HSE06-D3(BJ)//r2SCAN+rVV10 gives the reaction O-GaEt2* + H2O + H2O → O-GaEt(OH)* + C2H6 + H2O (co-reactant's ligand exchange; following O-H* + GaEt3 → O-GaEt2* + C2H6; the grafted Ga is bonded to one O and one OH of the surface) on low-cristobalite SiO2(101) with 4.9 single silanol groups per square nanometre (1.63 nm² cell) (remark: r2SCAN+rVV10 missed its lab check on barriers) an activation barrier from the adsorbed state of 1.17 eV, an apparent activation energy (TS relative to the separated reactants) of -0.34 eV and a reverse reaction barrier relative to the adsorbed product state of 0.76 eV.
HSE06-D3(BJ)//r2SCAN+rVV10 with a ωB97M-V cluster correction predicts that the reaction SiH3Cl(g) → SiH3* + Cl* (dissociative adsorption) at two bonded surface atoms (bare Si and bare Si) on otherwise H-passivated Si(110) surface (1.25 nm² cell) (remark: r2SCAN+rVV10 missed its lab check on barriers) has an activation barrier from the adsorbed state of 0.20 eV, an apparent activation energy (TS relative to the separated reactants) of -0.30 eV, an energy barrier of the reverse step of 2.15 eV and an overall reaction barrier, maximum energy rise from any state to a subsequent state of 0.20 eV.